With r2SCAN+rVV10, we obtain for CsBa2SnS4Cl in I4/mcm (T = 300 K) a lattice thermal conductivity κ_L of an individual 100 nm crystallite along the a axis of 0.79 W m-1 K-1, a κ_L ∥ b (within one 100 nm grain) of 0.79 W m-1 K-1 and a c-axis lattice thermal conductivity of a single 100 nm grain of 1.1 W m-1 K-1.

Calculations on beta-YPS in C2/m with r2SCAN meta-GGA yield a phonon-induced slope of E_g(T) at 300 K without thermal expansion of -0.98 meV/K, an electron-phonon zero-point renormalization of the band gap (fixed lattice) of -637 meV and an explicit electron-phonon contribution to the E_g shift at 300 K (zero-point plus thermal) of -792 meV.

With r2SCAN+rVV10, we obtain for GeOSe in P21/c an E_hull of 104 meV per atom, an E_coh of 4.20 eV/atom and a density ρ of 4.27 g/cm^3.

Calculations on ZnGeN2 in P21/c with r2SCAN meta-GGA yield a maximum polar-mode LO frequency ω_LO of 817 cm-1.